Computed values

Compound  Case  Method  Remark  Result
P42/nmc-phase Hf0.5Zr0.5O2 whose cation sites are 3.12% Zn and whose O sites are 1.56% vacant, the vacancies compensating the dopant  clamped to the polar phase's (111) plane at -2% biaxial strain, in its own lowest orientation, one quasi-random Zr16Hf15ZnO63 cell  r²SCAN+rVV10  the tetragonal cell is distorted, and is tetragonal only on average  volume per cation 33.54 Å³; average in-plane stress (positive = tensile, negative = compressive) -1.3 GPa
vacancy-compensated Ba-doped Pca2₁ Hf0.5Zr0.5O2, Ba on 3.12% of cation sites and vacancies on 1.56% of O sites  (001) film at +3% biaxial strain, one quasi-random Zr16Hf15BaO63 cell  r²SCAN+rVV10  -  volume per cation 35.35 Å³; mean polar displacement of the anions from their fluorite sites 0.237 Å; average in-plane stress (positive = tensile, negative = compressive) 10.2 GPa